Calculated properties

Calculations on gaseous WCl5(OEt)⁺ (doublet, cation of: pentachloro(ethoxo)tungsten) with ωB97X-D3(BJ) (remark: the ion is at best metastable) yield a highest chlorine atomic spin population (Hirshfeld) of 0.50 and a Hirshfeld spin population on the ethoxy ligand of 0.00.
With RPBE, we obtain for HfO2 (P21/c) (baddeleyite structure, axes a < b < c, β = 100°, in shear on (110) along [001], other stresses relaxed) a shear stress (true) at 1.4% applied shear strain of 1.05 GPa, a shear stress (true) at 3.5% applied shear strain of 2.59 GPa, a shear stress (true) at 7% applied shear strain of 4.92 GPa, a shear stress (true) at 8.8% applied shear strain of 5.82 GPa, a shear stress (true) at 10.5% applied shear strain of 6.27 GPa and a shear stress (true) at 11.4% applied shear strain of 6.17 GPa.
With r2SCAN+rVV10//rev-vdW-DF2, we obtain for N(CH3)2 adsorbed on Al/Sc-terminated Al3Sc(111) (remark: the same calculation in rev-vdW-DF2 missed its lab check) a formation energy taking CH₄(g), NH₃(g) and H₂(g) as reference states of 1.32 eV.
Calculations on the step in which adsorbed CH₃NC(CH₃)NCH and adsorbed O react to give adsorbed CH₃NC(CH₃)NC and adsorbed OH on Ni(111) with optB88-vdW//rev-vdW-DF2 (remark: the same calculation in rev-vdW-DF2 missed its lab check) yield an Ea relative to separately adsorbed reactants of 1.40 eV.
Calculations on the gas-phase insertion Zn(CH3)2 + SiF2 → Zn(SiF2CH3)(CH3) with transition-state theory with Eckart tunneling on ωB97M-V//ωB97X-D3(BJ) (remark: this method missed its lab check on rates; may be far slower at low pressure) yield a log10 of the per-collision reaction probability at 100 °C in the high-pressure limit of -6.2, a log10 of the per-collision reaction probability at 200 °C in the high-pressure limit of -5.9, a log10 of the per-collision reaction probability at 300 °C in the high-pressure limit of -5.7 and a log10 of the per-collision reaction probability at 400 °C in the high-pressure limit of -5.5.
With ωB97M-V/SMD//B3LYP-D4, we obtain for the intermediate in the aqueous cleavage of the B-N bond of B(OH)2-NHBH2 (a cluster model of boron nitride) by F⁻ (3 further explicit waters, etchant at 1 mol/L, associative path; at this point: adduct) a B–N(leaving group) Wiberg bond index of 0.77, an IAO net charge q(B) of the central atom of 0.90 e, a leaving N atom charge (IAO) of -0.81 e and a Wiberg index of the B–F bond just formed of 0.64.
Calculations on the reaction Ti(NH2)(HI)I* → Ti(NH2)I* + HI* on N/Ti-terminated TiN(100) with r2SCAN+rVV10//rev-vdW-DF2 (remark: the same calculation in rev-vdW-DF2 missed its lab check; the top lies below the separated reactants or products) yield a barrier height from the adsorbed reactant to the transition state of 0.12 eV.
With hybrid DFT (HSE06), we obtain for a carbon divacancy (V_C–V_C) in 3C-carborundum (lowest formation energy configuration for each q) (remark: not checked against measurements) a (+1/0) charge transition level above the VBM at -1.5% hydrostatic volume change of 1.825 eV, a (+1/0) charge transition level above the VBM at +1.5% hydrostatic volume change of 1.796 eV, a thermodynamic transition level +1/0 above the valence band edge for -2% biaxial strain on (001), in the most stable defect orientation of 1.713 eV, a thermodynamic transition level +1/0 above the valence band edge for +2% biaxial strain on (001), in the most stable defect orientation of 1.541 eV, a (+1/0) charge transition level above the VBM at -1% strain under uniaxial stress along [110], most favorable defect orientation of 1.743 eV and a (+1/0) charge transition level above the VBM at +1% strain under uniaxial stress along [110], most favorable defect orientation of 1.779 eV.